Computed values

Crystal, Symmetry, Theory, Result
orthorhombic NiHoSi2, Cmcm, r2SCAN meta-GGA, stiffness coefficient c11 202 GPa; stiffness coefficient c12 99.3 GPa; stiffness coefficient c13 70.9 GPa; stiffness coefficient c22 215 GPa; stiffness coefficient c23 115 GPa; stiffness coefficient c33 235 GPa
Rb3Na2NpF9, P-3m1, r2SCAN+U, theoretical direct gap Eg^dir 2.95 eV; theoretical band gap in the presence of spin-orbit coupling 2.81 eV
Ba2PrPaO6, P21/c, r2SCAN meta-GGA, "m*h,b 1.7 m_e; effective mass of holes at 3° to the a-axis 1.8 m_e; mh at 3° to the (001) plane normal 2.3 m_e"
rhombohedral Sn3AuTe4, R3m, r2SCAN+rVV10, colour parameter L* 83; a* value -1; yellowness (b*) 2; chroma (C*ab) 2
orthorhombic PdTi6C4, Cmcm, r2SCAN meta-GGA, rigidity modulus 123 GPa; E 308 GPa; Poisson's ratio ν 0.25; crystallographic density Dx 5.57 g/cm3; B 206 GPa; universal anisotropy index A^U 0.10
tetragonal CuSr2O2Br2, I4/mmm, r2SCAN+rVV10, bulk-to-shear modulus ratio 1.39; longitudinal speed of sound 4.08 km/s; shear sound velocity 2.47 km/s; mean acoustic wave velocity 2.73 km/s; Debye temp. 303 K; lower limit of lattice thermal conductivity 0.70 W/mK
orthorhombic Np2K2O7, Imma, r2SCAN meta-GGA, DOS effective mass md* of the conduction band 2.2 m_e; Nc at room temperature 8.1e+19 cm⁻³; energy separation to the next conduction band of the same spin 0.02 eV; separation between the spin-up and spin-down conduction band minima 0.09 eV; density of states effective mass of holes 23 m_e; hole effective density of states (Nv) at room temperature 2.8e+21 cm⁻³
hexagonal calcium fluorovanadate, P63/m, r2SCAN shifted to the HSE06 gap, ordinary refractive index at 589 nm 1.93; index of refraction for c-polarized light (589 nm) 1.92